compound; symmetry; system; functional; result; experimental value
Mg2NBr; Pna21; -; DFT (PBE); volume 19.8 Å3/atom; -
ScRu5Si4; C2/m; -; DFT (r2SCAN); magnetic moment 0.00 μB per atom; -
BaSe; Cmcm; -; QSGW; minimum direct band gap (QSGW) 3.72 eV; BaSe (NaCl type, Fm-3m): smallest direct gap 3.66 eV (single crystal, 2 K, direct gap at X point)
Mn3HF5; Pmn2_1; -; r2SCAN+U; "shear modulus 29 GPa; tensile modulus 78 GPa"; -
KPdO(PO4); C2/m; -; r2SCAN+rVV10; "crystal density 3.67 g/cc; energy of cohesion 4.55 eV per atom"; -
CoAlF6; Fm-3m; no spin; DFT (PBE); ΔH_f -2.54 eV per atom; -
BOF; Pmn21; -; HSE06+D3; volume 9.1 Å3/atom; -
CsBi2F7; Fm-3m; -; DFT (r2SCAN); "crystal density 6.05 g/cc; energy above the lowest-energy combination of other phases 344 meV/atom; energy of cohesion 3.49 eV per atom"; -
Ag3Co2F7; P1; -; r2SCAN+U; ΔH_f -1.74 eV per atom; -
K11Cd2Sb5; P-1; -; r2SCAN+rVV10; "crystal density 3.08 g/cc; energy above the lowest-energy combination of other phases -29 meV/atom; energy of cohesion 2.06 eV per atom"; -
RaTi2OTe2; P4/mmm; -; DFT (r2SCAN); magnetic moment 0.00 μB per atom; -
KLiMn2O4; Cmcm; -; r2SCAN+U+rVV10; volume 10.9 Å3/atom; -
KAgZnS2; Cmme; -; r2SCAN+rVV10; ΔH_f -0.85 eV per atom; -
MnPa2O6; P42/mnm; -; r2SCAN+U; magnetic moment 0.00 μB per atom; -
Ti2RuAu2; I4/mmm; nonmagnetic calculation; DFT (r2SCAN); "crystal density 12.37 g/cc; energy of cohesion 5.02 eV per atom; electronic density of states at the Fermi level N(E_F) 0.775 per eV per atom"; -
NaBa2InO2(O2)2; C2; -; DFT (r2SCAN); "crystal density 5.56 g/cc; energy above the lowest-energy combination of other phases 132 meV/atom; energy of cohesion 4.33 eV per atom"; -
PtIn; P6/mmm; -; DFT (r2SCAN); B_0 139 GPa; -
HfIr3; P63/mmc; -; DFT (r2SCAN); "shear modulus 164 GPa; tensile modulus 415 GPa"; -
BaPdSbF; P4/nmm; -; DFT (r2SCAN); ΔH_f -2.07 eV per atom; -
CsCr3Te3; P6_3/m; -; r2SCAN+rVV10; volume 29.4 Å3/atom; -
LuTiO3; R3c; -; DFT (r2SCAN); magnetic moment 0.00 μB per atom; -
CuAl; Cmcm; -; DFT (r2SCAN); "crystal density 5.65 g/cc; energy above the lowest-energy combination of other phases 54 meV/atom; energy of cohesion 3.93 eV per atom; electronic density of states at the Fermi level N(E_F) 0.24 per eV per atom"; CuAl (η, C2/m): density 5.31 g/cm³
RbO2; I4/mmm; -; DFT (r2SCAN); "shear modulus 10 GPa; tensile modulus 27 GPa"; -
Sc2IrO6; P312; -; DFT (r2SCAN); ΔH_f -2.39 eV per atom; -